DFT results

Compound  System  Functional  Remark  Shortest Ge-Ge bond distance [Å]  Longest Ge–Ge bond [Å]  Germanium–hafnium bond distance to the adsorbate [Å]
Ge(111) surface with each outermost Ge atom capped by one H atom  surface Ge atom (bonded to 3 Ge, and to Hf of the adsorbate; 0.3 Å above the adsorbate-free surface's top heavy atom) beside the adsorbed product of the step Ge-H* + Hf(NMe2)4 → Ge-Hf(NMe2)3* + HNMe2, adsorption density 0.80 nm⁻²  r2SCAN+rVV10  the product may have lower forms  2.46  2.47  2.80